formula & case & functional & remark & result \\
\hline
F on O's site in amorphous InGaZnO4 (cooled at 270 K/ps) & mean over sites & DD-PBE0 & a learned potential made the glass; not checked against measurements; the sites that gave a value needn't be typical & ΔE$_{rxn}$ of O vacancy filling (½F$_{2}$ reference, charge 0 → +1, E$_{F}$ = E$_{C}$, negative when favored) -3.98 eV; ΔE$_{rxn}$ of O vacancy filling (½F$_{2}$ reference, charge +2 → +1, E$_{F}$ = E$_{C}$, negative when favored) -4.90 eV \\
substitutional F at the O site in a-InGaZnO with In:Ga:Zn = 5:1:6 & O site, d(In–O) = 2.14, 2.20, 2.21 Å in the defect-free cell & DFT (r2SCAN) & a learned potential made the glass; not checked against measurements; one site in one model & ΔE$_{rxn}$ of O vacancy filling (½F$_{2}$ reference, charge 0 → +1, E$_{F}$ = E$_{C}$, negative when favored) -4.83 eV; ΔE$_{rxn}$ of O vacancy filling (½F$_{2}$ reference, charge +2 → +1, E$_{F}$ = E$_{C}$, negative when favored) -4.07 eV \\
F dopant at the O site of amorphous Ga-Zn-O with cation ratio Ga:Zn = 1:1 & in place of an O atom that was bonded to two Ga (1.92, 1.96 Å) and two Zn (2.00, 2.21 Å) & DD-PBE0 & a learned potential made the glass; not checked against measurements; one site in one model & ΔE$_{rxn}$ of O vacancy filling (½F$_{2}$ reference, charge 0 → +1, E$_{F}$ = E$_{C}$, negative when favored) -4.17 eV; ΔE$_{rxn}$ of O vacancy filling (½F$_{2}$ reference, charge +2 → +1, E$_{F}$ = E$_{C}$, negative when favored) -6.05 eV \\
Cl dopant at the O site of amorphous In-Zn-O with cation ratio In:Zn = 1:1 & O site originally coordinated by Zn (1.95 Å) and two In (2.05 and 2.11 Å) & HSE06 (relaxed in HSE06) & a learned potential made the glass; not checked against measurements; one site in one model; includes a lasting rearrangement of the glass & ΔE$_{rxn}$ of O vacancy filling (½Cl$_{2}$ reference, charge 0 → +1, E$_{F}$ = E$_{C}$, negative when favored) -1.75 eV; ΔE$_{rxn}$ of O vacancy filling (½Cl$_{2}$ reference, charge +2 → +1, E$_{F}$ = E$_{C}$, negative when favored) -1.78 eV \\
substitutional N at the O site in a-InGaZnO with In:Ga:Zn = 4:2:3 & O site, d(In–O) = 2.07, 2.10, 2.17 Å in the defect-free cell & hybrid DFT (HSE06) & a learned potential made the glass; not checked against measurements, and a related check on crystals missed; one site in one model & ΔE$_{rxn}$ of O vacancy filling (½N$_{2}$ reference, charge 0 → -1, E$_{F}$ = E$_{C}$, negative when favored) 1.57 eV; ΔE$_{rxn}$ of O vacancy filling (½N$_{2}$ reference, charge +2 → -1, E$_{F}$ = E$_{C}$, negative when favored) 1.74 eV \\
substitutional N at the O site in a-InGaZnO with In:Ga:Zn = 1:3:2 & fourfold-coordinated O site, originally 1.85 Å from Ga, 2.06 and 2.12 Å from two In, 2.47 Å from Zn & DD-PBE0 & a learned potential made the glass; not checked against measurements, and a related check on crystals missed; one site in one model & ΔE$_{rxn}$ of O vacancy filling (½N$_{2}$ reference, charge 0 → -1, E$_{F}$ = E$_{C}$, negative when favored) -0.24 eV; ΔE$_{rxn}$ of O vacancy filling (½N$_{2}$ reference, charge +2 → -1, E$_{F}$ = E$_{C}$, negative when favored) -2.41 eV \\
F dopant at the O site of amorphous Ga-Zn-O with cation ratio Ga:Zn = 5:1 & O site, originally CN = 3 with r(O–Ga) = 1.80, 1.83 Å and r(O–Zn) = 2.03 Å & hybrid DFT (HSE06) & a learned potential made the glass; not checked against measurements; one site in one model & ΔE$_{rxn}$ of O vacancy filling (½F$_{2}$ reference, charge 0 → +1, E$_{F}$ = E$_{C}$, negative when favored) -3.21 eV; ΔE$_{rxn}$ of O vacancy filling (½F$_{2}$ reference, charge +2 → +1, E$_{F}$ = E$_{C}$, negative when favored) -5.11 eV \\
N on O's site in amorphous In2O3 & at an O site originally bonded to In at 2.07 Å, In at 2.08 Å, In at 2.14 Å & DFT (r2SCAN) & a learned potential made the glass; not checked against measurements, and a related check on crystals missed; one site in one model & ΔE$_{rxn}$ of O vacancy filling (½N$_{2}$ reference, charge 0 → -1, E$_{F}$ = E$_{C}$, negative when favored) 1.61 eV; ΔE$_{rxn}$ of O vacancy filling (½N$_{2}$ reference, charge +2 → -1, E$_{F}$ = E$_{C}$, negative when favored) 2.97 eV \\
substitutional N at the O site in a-InGaZnO with In:Ga:Zn = 1:4:1 & O site, originally CN = 3 with r(O–Ga) = 1.82, 1.83 Å and r(O–Zn) = 2.02 Å & HSE06 (relaxed in HSE06) & a learned potential made the glass; not checked against measurements, and a related check on crystals missed; one site in one model & ΔE$_{rxn}$ of O vacancy filling (½N$_{2}$ reference, charge 0 → -1, E$_{F}$ = E$_{C}$, negative when favored) -0.03 eV; ΔE$_{rxn}$ of O vacancy filling (½N$_{2}$ reference, charge +2 → -1, E$_{F}$ = E$_{C}$, negative when favored) -1.65 eV \\
substitutional F at the O site in a-InGaZnO with In:Ga:Zn = 2:1:2 & O site originally coordinated by Zn (1.98 Å) and two In (2.08 and 2.09 Å) & DFT (r2SCAN) & a learned potential made the glass; not checked against measurements; one site in one model & ΔE$_{rxn}$ of O vacancy filling (½F$_{2}$ reference, charge 0 → +1, E$_{F}$ = E$_{C}$, negative when favored) -4.97 eV; ΔE$_{rxn}$ of O vacancy filling (½F$_{2}$ reference, charge +2 → +1, E$_{F}$ = E$_{C}$, negative when favored) -4.25 eV \\
F dopant at the O site of amorphous In-Ga-O with cation ratio In:Ga = 1:5 & O site, originally CN = 3 with r(O–Ga) = 1.83, 1.85 Å and r(O–In) = 2.13 Å & HSE06 (relaxed in HSE06) & a learned potential made the glass; not checked against measurements; one site in one model & ΔE$_{rxn}$ of O vacancy filling (½F$_{2}$ reference, charge 0 → +1, E$_{F}$ = E$_{C}$, negative when favored) -3.72 eV; ΔE$_{rxn}$ of O vacancy filling (½F$_{2}$ reference, charge +2 → +1, E$_{F}$ = E$_{C}$, negative when favored) -5.98 eV \\
substitutional F at the O site in amorphous Ga$_{2}$O$_{3}$ & O site, d(Ga–O) = 1.81, 1.89, 1.90 Å in the defect-free cell & hybrid DFT (HSE06) & a learned potential made the glass; not checked against measurements; one site in one model & ΔE$_{rxn}$ of O vacancy filling (½F$_{2}$ reference, charge 0 → +1, E$_{F}$ = E$_{C}$, negative when favored) -3.21 eV; ΔE$_{rxn}$ of O vacancy filling (½F$_{2}$ reference, charge +2 → +1, E$_{F}$ = E$_{C}$, negative when favored) -6.26 eV \\